Simulation summary

crystal  theory  remark  glass-limit thermal conductivity at 300 K from Cahill's formula [W/(m K)]  high-temperature amorphous limit of thermal conductivity (Cahill–Pohl) [W/(m K)]  longitudinal sound velocity vl [km s⁻¹]  transverse sound velocity [km s⁻¹]
melt-quenched amorphous (SiO2)0.667(Na2O)0.233(K2O)0.1  r²SCAN+rVV10  a learned potential made the glass; the cells have voids  0.85  0.93  4.70  2.74